First-principles data

1. FeSi (iron monosilicide), (110)-oriented slab, about 14 Å thick, with ruthenium in place of the outermost iron: HSE06 (remark: doubtful) work function Φ 4.98 eV
2. magnesium aluminum hafnium oxide MgAl2HfO6 (No. 146): PBEsol formation energy from the elements -3.14 eV atom⁻¹
3. Pt-Ni-Ag compound Pt2NiAg, (11-20)-oriented slab, about 8 Å thick, with gold in place of the outermost silver: HSE06 calculated energy gap 0.00 eV
4. CdO (cadmium oxide) (No. 87): r²SCAN length of lattice vector a 9.066 Å, unit cell dimension c 3.760 Å
5. InCrO2 (R-3m), Ni substituting for Cr, 1 in 7: PBEsol (remark: doubtful: the moment doesn't fit the electron count, so bands are partly filled on this k-mesh) density of states N(E) averaged over approximately EF ± 0.4 eV 0.412 states/eV per atom, spin polarization near the Fermi level 79.37 %, cell spin magnetic moment 18.86 Bohr magnetons, maximum site-projected spin moment 2.402 Bohr magnetons
6. In4Ga3BP8 (No. 3), neutral In monovacancy (site 2 of 4), calculated in a cell of 32 atoms: r2SCAN+D3(BJ)-ATM (remark: doubtful: the moment doesn't fit the electron count, so bands are partly filled on this k-mesh) cell spin magnetic moment 1.688 Bohr magnetons, maximum site-projected spin moment 0.304 Bohr magnetons
7. Y5InGa2 (I4/mcm), neutral O interstitial, 32-atom cell, from the pure elements: r2SCAN+D3(BJ)-ATM defect formation energy -6.63 eV
8. radium yttrium osmium oxide Ra2YOsO6 (No. 139), neutral Y-on-Os antisite, 40 atoms per supercell, pure elements as reference: r²SCAN (remark: not the ground state) defect formation energy -3.13 eV
9. MgLaCu2Al (I-4m2): r2SCAN+SOC formation energy from the elements -0.25 eV atom⁻¹
10. calcium iridium nickel phosphide CaIrNiP2 (No. 119): TM (remark: doubtful: it includes the strain energy of another functional's geometry) formation energy from the elements -0.78 eV atom⁻¹
11. YInO3 (P63cm), Si substituting for O (site 3 of 4), 1 in 18: r²SCAN unit cell dimension c 12.36 Å, average nearest-neighbor distance at the 4-coordinate dopant site 2.468 Å, relative change in mean atomic volume 5.189 %
12. CaLa2Si2 (P4/mbm), neutral B interstitial, 30-atom cell: r²SCAN density of states N(E) averaged over approximately EF ± 0.4 eV 0.424 states/eV per atom
13. Mg2Cd4S3Se3 (P2/m), As substituting for Se (next to 2 Cd and 4 Mg), 1 in 6: HSE06 calculated widest gap in the density of states around EF 0.240 eV, calculated gap between the highest occupied and lowest unoccupied levels 0.000 eV
14. lanthanum palladium germanide La2Pd2Ge (No. 127): r²SCAN density of states N(E) averaged over approximately EF ± 0.2 eV 0.572 states/eV per atom
15. Zn4In2AsPN8 (Pm): PET-MAD-S 1.6 (machine-learned potential) Hill-averaged shear modulus GH 81.13 GPa, Hill-averaged Young's modulus 209.4 GPa, maximum zone-centre vibrational frequency of the computational cell 858.7 cm⁻¹, excess enthalpy over a mechanical mixture of Pmn21 Zn2InPN4 and Pmn21 Zn2InAsN4 4.101 meV/atom, ν_VRH 0.291, aggregate compressional wave velocity VP 6.675 km s⁻¹
16. In3AlAsSb3 (No. 156), neutral In-on-Sb antisite (site 3 of 3), 32 atoms per supercell, pure elements as reference: MACE-MPA-0 (machine-learned potential) defect formation energy 1.07 eV
17. Fe3Co3Ni (I4mm), (110) surface, 8.7 Å film: r2SCAN+rVV10 work function Φ 4.48 eV
18. tungsten titanium oxide WTi2O6, (10-10)-oriented slab, thickness ≈ 13 Å, indices referred to the ordered cell: r²SCAN density of states N(E) averaged over approximately EF ± 0.2 eV 0.389 states/eV per atom, spin polarization near the Fermi level 61.85 %, maximum site-projected spin moment 0.850 Bohr magnetons
19. Pt8Sn (I4/mmm), (110) surface, 11.8 Å film: HSE06 calculated energy gap 0.00 eV
20. titanium molybdenum silicide Ti2Mo4Si5 (No. 15), As-on-Si substitution (next to 6 Mo, 3 Si and 1 Ti), 1/20 substitution: PET-OMAD-S (machine-learned potential) substitution energy 0.73 eV
21. Ti-Ta-W compound TiTa5W6 (No. 71), (001) facet, 20.3 Å thin film: r²SCAN density of states N(E) averaged over approximately EF ± 0.2 eV 0.938 states/eV per atom
22. barium strontium iridium oxide Ba2SrIrO6 (No. 12): HSE06 calculated energy gap 1.61 eV
23. Ti-Ta-Sn compound Ti2TaSn (No. 131), neutral Ta-on-Sn antisite, 32 atoms per supercell, pure elements as reference: PBEsol defect formation energy 0.36 eV
24. Pd-Pt-Sn compound PdPtSn (No. 189), Bi-on-Sn substitution (next to 6 Pd and 3 Pt), 1/9 substitution: r²SCAN length of lattice vector a 7.310 Å, unit cell dimension c 3.416 Å, average nearest-neighbor distance at the 9-coordinate dopant site 2.844 Å, relative change in mean atomic volume 1.072 %